Calculations on epsilon-tantalum(III) nitride in P-62m, no. 189 with optPBE-vdW yield a density of states within about 0.4 eV of the Fermi energy of 0.111 states/eV per atom.

With BEEF-vdW, we obtain for In replacing Ta (In_Ta) (7-fold site) in Ta3B4 in Immm, no. 71 (1 in 15) a density of states within about 0.4 eV of the Fermi energy of 0.251 states/eV per atom.

With r2SCAN, we obtain for Ga replacing Sn (Ga_Sn) in TiRhCoSn in F-43m, no. 216 (1 in 8) (remark: not the ground state) a density of states within about 0.4 eV of the Fermi energy of 0.266 states/eV per atom, a near-E_F spin polarization of 82.02 %, a net magnetic moment of the simulation cell (spin only) of 15 Bohr magnetons and a largest on-site spin moment of 1.614 Bohr magnetons.

With OFR2, we obtain for a neutral Ga antisite on the Pt site (Ga_Pt) in Mg3Pt2PdGa3 in P31m, no. 157 (27-atom cell) a density of states within about 0.4 eV of the Fermi energy of 0.344 states/eV per atom.